DFT results

[derived from AMSET without the carriers' screening of phonons (r2SCAN's bands fitted to HSE06's, with spin-orbit coupling), and from the phonons' Boltzmann equation (r2SCAN)] CaWO4 (I41/a): ZT_max (n-type, T = 900 K, κph scaled from 300 K) = 0.098
[r²SCAN] double perovskite Sr2ScSbO6 (P21/c), (11-3)-oriented surface: E_surf = 1.48 J/m2